{"formula": "Sr5Sn2P6", "sg": "Pbam", "xc": "r2SCAN+rVV10", "percent change of axes for 1 percent of volume (a)": 0.34, "percent change of axes for 1 percent of volume (b)": 0.34, "percent change of axes for 1 percent of volume (c)": 0.32}